Compound  Symmetry  Case  Functional  Remark  Surface energy [J/m2]
AlNi₃Ta₂(10-10)  P6₃/mmc  4.2 Å thin film  r²SCAN  -  2.76
MoNb(110)  Pm-3m  11.3 Å thin film  WC  doubtful: it includes the strain energy of another functional's geometry  2.93